| Crystal | System | Method | Remark | Result |
|---|---|---|---|---|
| vapor-phase ligand metathesis of IrF6 with Zn(C2H5)2 giving Ir(C2H5)F5 and Zn(C2H5)F | - | CCSD(T)//ωB97X-D3(BJ) | not checked against measurements; strong spin-orbit coupling is left out | molar reaction enthalpy Δ_rH at T = 298 K -151.6 kJ/mol |
| gas-phase reaction Mo(NtBu)2(Me-amd)2 + NH3 → Mo(NtBu)2(NH2)(Me-amd) + HMe-amd | Me-amd: N,N'-dimethylacetamidinato | ωB97M-V//PBE0-D3(BJ) | not checked against measurements | ΔH(298 K) of reaction 44.9 kJ/mol; G(products) − G(reactants) at 298 K and 1 bar 33 kJ/mol; G(products) − G(reactants) at 500 K and 1 bar 22 kJ/mol; G(products) − G(reactants) at 700 K and 1 bar 10 kJ/mol |
| gas-phase reaction Mo(EtCp)2H2 + NH3 → Mo(EtCp)2H(NH2) + H2 | - | ωB97M(2)//PBE0-D3(BJ) | not checked against measurements | ΔH(298 K) of reaction 64.4 kJ/mol |
| the gas-phase reaction Ru(Me-amd)2(CO)2 → Ru(Me-amd)(CO)2 + Me-amd | Me-amd: N,N'-dimethylacetamidinate | CCSD(T)//PBE0-D3(BJ) | not checked against measurements; the program warned about an electronic state | enthalpy change for the reaction at 298 K 335.7 kJ/mol |
| gas-phase reaction InBr3 + HF → InFBr2 + HBr | - | ωB97M(2)//PBE0-D3(BJ) | not checked against measurements | ΔH(298 K) of reaction 73.3 kJ/mol |
| gas-phase reaction SiMe3(NC4H8) + H2O → SiMe3(OH) + pyrrolidine | NC4H8: pyrrolidino | ωB97M-V//PBE0-D3(BJ) | not checked against measurements | ΔH(298 K) of reaction -37.9 kJ/mol; G(products) − G(reactants) at 298 K and 1 bar -46 kJ/mol; G(products) − G(reactants) at 500 K and 1 bar -53 kJ/mol; G(products) − G(reactants) at 700 K and 1 bar -60 kJ/mol |
| gas-phase oxidative addition Ru(CH3)Cp(CO) + Si2H6 → Ru(SiH3)2(CH3)Cp(CO) | - | PW6B95-D3(BJ)//ωB97X-D3(BJ) | the same calculation in ωB97M-V missed its lab check on transition metals' reaction enthalpies | molar reaction enthalpy Δ_rH at T = 298 K -179.0 kJ/mol |
| the gas-phase reaction Al(CH2CHCH2)(N(CH3)2)2 → AlH(CH2CHCH2)(N(CH3)2) + CH3NCH2 | - | PBE0-D3(BJ) | not checked against measurements | enthalpy change for the reaction at 298 K 174.4 kJ/mol; ΔrS at 298 K, 1 bar 172 J/(mol K) |
| the gas-phase reaction MoOF4 + Si(OCH3)(OSiH3)3 → MoO(CH3O)F3 + SiF(OSiH3)3 | second reactant: a molecular model of a methoxy group; surface modeled: silica | r²SCAN-D4//ωB97X-D3(BJ) | not checked against measurements | molar reaction enthalpy Δ_rH at T = 298 K -42.2 kJ/mol |
| gas-phase reaction Al(CH3CH2CH2CH2)(CH3)2 → Al(CH3) + CH3CH2CH2CH2CH3 | - | rev-vdW-DF2//PBE0-D3(BJ) | not checked against measurements | enthalpy change for the reaction at 298 K 128.3 kJ/mol |
| gas-phase reaction MoOF4 + Si(OSiH3)3 → MoOF3 + SiF(OSiH3)3 | second reactant: a molecular model of an E′ centre, which is a threefold Si with an unpaired electron; surface modeled: silica | r²SCAN-D4//ωB97X-D3(BJ) | not checked against measurements | molar reaction enthalpy Δ_rH at T = 298 K -199.0 kJ/mol |
| gas-phase reaction SbH2(NHMe) → SbH + MeNH2 | - | CCSD(T)//PBE0-D3(BJ) | not checked against measurements | ΔH(298 K) of reaction 72.1 kJ/mol |